compound; symmetry; case; method; remark; result; experiment
orthorhombic Fe3NiB4 (iron nickel boride); Imm2; +2.4% equibiaxial strain in (010); PBE; -; net magnetization 0.45 μB per atom; -
Rb3As5O9; P31m; -; PBEsol; -; "elastic stiffness constant C33 27.18 GPa; elastic stiffness constant C44 0.75 GPa; Poisson's ratio (Voigt–Reuss–Hill average) 0.369"; -
tetragonal HfTiN2 (hafnium titanium nitride); P4/mmm; -; PET-OMat-S (machine-learned potential); -; E_form -1.78 eV per atom; -
rhombohedral BaAl2SnO6 (barium aluminum tin oxide); R32; -; PBEsol; doubtful: the gap is so narrow that the bands may be inverted; m_e* 0.18 m0; -
tetragonal Sn3Ge (tin germanide); P-4m2; -0.8% equibiaxial strain in (001); GFN1-xTB (tight binding); without LO-TO splitting; top zone-centre optical mode 222 cm-1; -
Pt2PdNiSi4; Pm; -; BLYP; -; volume 15.6 A^3/atom; -
SSeSn; -; freestanding sheet; PBEsol; -; calculated minimum direct energy gap 0.833 eV; -
Nb6AsP5; C2; +1% uniaxial strain along [100]; PBE; -; "cell parameter a 4.809 Å; unit-cell edge length b 11.42 Å; unit-cell parameter c 7.523 Å; ρ 6.668 g/cc; mean nearest-neighbour distance 2.538 Å; minimum distance from As to its nearest neighbors 2.593 Å"; -
tetragonal BrCl2Cs3ILi; P4/mmm; -; PBEsol; -; calculated minimum direct energy gap 3.441 eV; -
GeSiAs2O; Cc; -; SevenNet-l3i5 (machine-learned potential); -; incompressibility 13 GPa; -
trigonal CdCu2O3 (cadmium copper oxide); P3m1; -; PBE; -; volume 13.3 A^3/atom; -
tetragonal Fe2Co3Ni3 intermetallic; P-4m2; -; PBEsol; -; net magnetization 1.48 μB per atom; -
trigonal SSe2TeZn4; P3m1; -; PBE; doubtful: the gap is so narrow that the bands may be inverted; m_e* 0.10 m0; -
monoclinic WMo6C7 (tungsten molybdenum carbide); Cm; -; revPBE; doubtful: it includes the strain energy of another functional's geometry; E_form -0.19 eV per atom; -
monoclinic B4CdLi8O12Sr; P2/m; -; PBE; -; E_form -2.28 eV per atom; -
rock-salt AgF; Fm-3m; -; PBEsol; -; "cell parameter a 4.880 Å; ρ 7.249 g/cc; mean nearest-neighbour distance 2.440 Å"; a = 4.93 Å (NaCl type), density = 7.076 g/cm³ (rock salt (B1))
PbSnGe2; P-4m2; -; PBEsol; -; volume 29.9 A^3/atom; -
orthorhombic K4NiAs2 (potassium nickel arsenide); Cmcm; -; PBE; -; net magnetization 0.00 μB per atom; -
cuprite-type Ag2O; -; -; WC; -; "elastic stiffness constant C11 89.97 GPa; elastic stiffness constant C12 88.55 GPa; elastic stiffness constant C44 -2.65 GPa"; -
cubic BaMgFeH6 (barium magnesium iron hydride); F-43m; -; LDA; -; volume 10.2 A^3/atom; -
GeSb2Te4; I-4m2; at 0.5 GPa; PBE; -; volume 31.8 A^3/atom; -
tetragonal LuScAl2O6 (lutetium scandium aluminum oxide); P4/mmm; -; MACE-MPA-0 (machine-learned potential); -; volume 9.7 A^3/atom; -
V6PN2; P-31m; -; revTPSS; doubtful: it includes the strain energy of another functional's geometry; E_form -0.69 eV per atom; -
Sc2SeTe2; -; freestanding sheet, uniaxially strained in-plane by -2.4%, normal to a shortest lattice vector; PBEsol; -; "mean nearest-neighbour distance 2.748 Å; geometric thickness (center to center of the outermost atoms) 6.710 Å; minimum distance from Sc to its nearest neighbors 2.598 Å; first-shell Sc bond distance (max.) 3.000 Å; in-plane transverse strain 0.628 %"; -
tetragonal BaO3Ti; P4mm; under 5 GPa; rigid-ion Morse (force field); doubtful; min. optical phonon freq. at Γ (imag. as negative) 200.3 cm-1; -
cubic CoFe2O4 (cobalt iron oxide); Fd-3m; under 20 GPa; PBE; -; net magnetization 0.71 μB per atom; CoFe2O4 (spinel, Fd-3m): saturation moment per atom = 0.521 μB (single crystal, 10 K, flux-grown bulk crystal, partially inverse spinel)
YFeO3; R-3; -; PBE; -; net magnetization 0.00 μB per atom; -
SnSi2Ge3; I-4m2; +0.75% biaxial strain in the (001) plane; PET-OMat-S (machine-learned potential); -; volume 24.6 A^3/atom; -
AsGa2AlN4; P-4m2; -; PET-OMat-S (machine-learned potential); -; volume 12.5 A^3/atom; -
hexagonal PbCaO2 (lead calcium oxide); P-6m2; -; MACE-MPA-0 (machine-learned potential); without LO-TO splitting; top zone-centre optical mode 412 cm-1; -
orthorhombic WMoO6 (tungsten molybdenum oxide); Amm2; under 3 GPa; PBEsol; doubtful; direction-averaged hole mass m_h (harmonic mean) 1.755 m0; -
tetragonal CaSrO4 (calcium strontium oxide); I422; +1.5% [001] uniaxial strain; r²SCAN; -; "elastic strain energy 1.966 meV atom⁻¹; σ_uniaxial (tensile > 0) 3.322 GPa"; -